DFT results

Formula & System & Functional & Remark & Work function of the bare surface [eV] \\
\hline
bare Cu(111) & ordered monolayer of the phosphonic acid C6H7O3P (R-PO(OH)2 → RPO3* + H2, R = phenyl), 5.21 molecules per nm², 2 per cell & r2SCAN+rVV10 on rev-vdW-DF2 geometries & not checked against measurements & 4.95 \\